Computed values

Q: What does MACE-MPA-0 (machine-learned potential) give for Zn2Cd5Te7 (R3m)?
A: The elastic tensor component C44 is 11.18 GPa, the VRH Poisson's ratio is 0.337, the longitudinal wave speed c_L in a polycrystal is 3.158 km s⁻¹, the v_t (polycrystal) is 1.567 km s⁻¹ and the Debye temperature derived from elastic moduli is 160.4 K.

Task: estimate the PBEsol result for TaFe2Al (P4/mmm).
Answer: elastic tensor component C44 112.4 GPa, VRH Poisson's ratio 0.266, longitudinal wave speed c_L in a polycrystal 6.082 km s⁻¹, v_t (polycrystal) 3.434 km s⁻¹ and Debye temperature derived from elastic moduli 488.1 K

Task: estimate the MACE-MPA-0 (machine-learned potential) result for InCoGe (P4/nmm).
Answer: elastic tensor component C44 21.81 GPa, VRH Poisson's ratio 0.339, longitudinal wave speed c_L in a polycrystal 3.654 km s⁻¹, v_t (polycrystal) 1.805 km s⁻¹ and Debye temperature derived from elastic moduli 234.6 K

Task: estimate the MACE-MPA-0 (machine-learned potential) result for NiPd4Mn4 (I4/mmm).
Answer: elastic tensor component C44 72.62 GPa, VRH Poisson's ratio 0.298, longitudinal wave speed c_L in a polycrystal 4.466 km s⁻¹, v_t (polycrystal) 2.396 km s⁻¹ and Debye temperature derived from elastic moduli 323.2 K

Task: estimate the MACE-MPA-0 (machine-learned potential) result for Ga4Rh2Sc (R-3m).
Answer: elastic tensor component C44 25.39 GPa, VRH Poisson's ratio 0.366, longitudinal wave speed c_L in a polycrystal 4.475 km s⁻¹, v_t (polycrystal) 2.058 km s⁻¹ and Debye temperature derived from elastic moduli 271.4 K

Q: What does MACE-MPA-0 (machine-learned potential) give for LuOF (R-3m) (on the lattice of DyOF)?
A: The elastic tensor component C44 is 74.23 GPa, the VRH Poisson's ratio is 0.265, the longitudinal wave speed c_L in a polycrystal is 4.217 km s⁻¹, the v_t (polycrystal) is 2.384 km s⁻¹ and the Debye temperature derived from elastic moduli is 331.7 K.

Q: What does MACE-MPA-0 (machine-learned potential) give for AgIr2Mg6 (P-3m1)?
A: The elastic tensor component C44 is 22.74 GPa, the VRH Poisson's ratio is 0.340, the longitudinal wave speed c_L in a polycrystal is 4.265 km s⁻¹, the v_t (polycrystal) is 2.098 km s⁻¹ and the Debye temperature derived from elastic moduli is 270.9 K.

Task: estimate the MACE-MPA-0 (machine-learned potential) result for MgCdZn4O6 (P3).
Answer: elastic tensor component C44 30.37 GPa, VRH Poisson's ratio 0.366, longitudinal wave speed c_L in a polycrystal 5.524 km s⁻¹, v_t (polycrystal) 2.540 km s⁻¹ and Debye temperature derived from elastic moduli 362.2 K

Task: estimate the PET-OMat-S (machine-learned potential) result for FeZr3Se6 (R-3).
Answer: elastic tensor component C44 34.00 GPa, VRH Poisson's ratio 0.225, longitudinal wave speed c_L in a polycrystal 4.193 km s⁻¹, v_t (polycrystal) 2.498 km s⁻¹ and Debye temperature derived from elastic moduli 290.8 K

Q: What does SevenNet-l3i5 (machine-learned potential) give for CuEuSH (P4/nmm)?
A: The elastic tensor component C44 is 37.88 GPa, the VRH Poisson's ratio is 0.294, the longitudinal wave speed c_L in a polycrystal is 4.251 km s⁻¹, the v_t (polycrystal) is 2.296 km s⁻¹ and the Debye temperature derived from elastic moduli is 302.8 K.

Task: estimate the SevenNet-l3i5 (machine-learned potential) result for Ag8Zr (I4/mmm).
Answer: elastic tensor component C44 36.60 GPa, VRH Poisson's ratio 0.377, longitudinal wave speed c_L in a polycrystal 3.610 km s⁻¹, v_t (polycrystal) 1.604 km s⁻¹ and Debye temperature derived from elastic moduli 203.2 K

Q: What does MACE-MPA-0 (machine-learned potential) give for CuNi6Ge (P-6m2)?
A: The elastic tensor component C44 is 50.07 GPa, the VRH Poisson's ratio is 0.337, the longitudinal wave speed c_L in a polycrystal is 5.345 km s⁻¹, the v_t (polycrystal) is 2.651 km s⁻¹ and the Debye temperature derived from elastic moduli is 395.4 K.

Q: What does PBEsol give for Mo4W2Nb3 (P-3m1)?
A: The elastic tensor component C44 is 132.3 GPa, the VRH Poisson's ratio is 0.311, the longitudinal wave speed c_L in a polycrystal is 5.864 km s⁻¹, the v_t (polycrystal) is 3.070 km s⁻¹ and the Debye temperature derived from elastic moduli is 405.5 K.

Q: What does PBEsol give for Hg5MgS6 (R32) (remark: doubtful: it relaxed to a cell whose proportions differ from the given one's by over 8%)?
A: The elastic tensor component C44 is 16.47 GPa, the VRH Poisson's ratio is 0.381, the longitudinal wave speed c_L in a polycrystal is 3.646 km s⁻¹, the v_t (polycrystal) is 1.597 km s⁻¹ and the Debye temperature derived from elastic moduli is 187.4 K.

Task: estimate the SevenNet-0 (machine-learned potential) result for Mg3VIr4 (R-3m).
Answer: elastic tensor component C44 36.97 GPa, VRH Poisson's ratio 0.397, longitudinal wave speed c_L in a polycrystal 4.629 km s⁻¹, v_t (polycrystal) 1.913 km s⁻¹ and Debye temperature derived from elastic moduli 262.3 K

Q: What does PET-OMat-S (machine-learned potential) give for ScGd2O2 (I4/mmm)?
A: The elastic tensor component C44 is 15.33 GPa, the VRH Poisson's ratio is 0.231, the longitudinal wave speed c_L in a polycrystal is 3.248 km s⁻¹, the v_t (polycrystal) is 1.921 km s⁻¹ and the Debye temperature derived from elastic moduli is 218.2 K.